DFT results

With r2SCAN+D3(BJ), we obtain for a 2D sheet of NbNi₂Te₂Se [P2₁/m, no. 11] (2-layer-thick film) a density of states within about 0.2 eV of the Fermi level of 0.436 states/eV per atom.

Calculations on the (110) Zn₂ZrGe₂ surface [Cmcm, no. 63] (d_slab = 11.2 Å) with DFT-r2SCAN yield a density of states within about 0.2 eV of the Fermi level of 0.368 states/eV per atom.

Calculations on the (100) PtAu surface [Cmmm, no. 65] (d_slab = 9.7 Å) with EV93 (remark: doubtful) yield a density of states within about 0.2 eV of the Fermi level of 0.734 states/eV per atom.

With DFT-PBEsol, we obtain for the (001) surface of Ta6Nb5 [C2/m] (6.2 Å film) a density of states within about 0.2 eV of the Fermi level of 1.071 states/eV per atom.